Computed values

Within DFT (r2SCAN), a neutral O_i center in Co3VSi5 in I-4m2, No. 119 (cell size N_atoms = 36) is found to have a N(E) within ~0.4 eV of E_F of 0.302 states/eV per atom.